Computed values

Mn3MoN4 [I-42m]
functional: r²SCAN
magnetic moment: 0.0 μB per atom

Al2SiS2 [R3m, no. 160]
functional: r²SCAN+D4
magnetic moment: 0.0 μB per atom

Pt3Ni4Co2 [C2/m, no. 12]
functional: r²SCAN
magnetic moment: 0.9 μB per atom

BaAgC4 [P6/mmm]
functional: r²SCAN+rVV10
magnetic moment: 0.0 μB per atom

AgTi2C [P-3m1, no. 164]
functional: r²SCAN
magnetic moment: 0.0 μB per atom

Sc10Y2K2Ge3S12 [C2/m, no. 12]
functional: r²SCAN
magnetic moment: 0.0 μB per atom

ScSrSb [I4/mmm, no. 139]
functional: r²SCAN
remark: the magnetic order is undecided
magnetic moment: 0.3 μB per atom

Ti8Cu2Se16I [R3m, no. 160]
functional: r²SCAN+rVV10
magnetic moment: 0.0 μB per atom

OsW3Zr2 [R-3m, no. 166]
functional: r²SCAN
magnetic moment: 0.0 μB per atom

DyOF [F-43m, no. 216]
functional: r²SCAN
remark: 4f moments left out
magnetic moment: 0.0 μB per atom

YB3O6 [Cccm]
functional: r²SCAN+rVV10
magnetic moment: 0.0 μB per atom

Sc2Ge3O9 [R-3c]
functional: HSE
magnetic moment: 0.0 μB per atom

Fe4Mn6Ge5Si [P1, no. 1]
functional: r²SCAN
magnetic moment: 1.7 μB per atom

Ta2CaNaN4 [R-3m, no. 166]
functional: GGA-PBEsol
magnetic moment: 0.0 μB per atom

SiPoO4 [I41/amd, no. 141]
functional: r²SCAN
magnetic moment: 0.0 μB per atom

Ca2Rh6B [Fm-3m]
functional: GGA-PBEsol
magnetic moment: 0.0 μB per atom